First-principles data

In3Ga9Te2SeS9 (space group P31m, #157) | r2SCANh+D4 (remark: doubtful: it includes the strain energy of another functional's geometry) | energy of mixing from InGa3SeS3 and InGa3TeS3 in the P3m1 structure: -3.321 meV/atom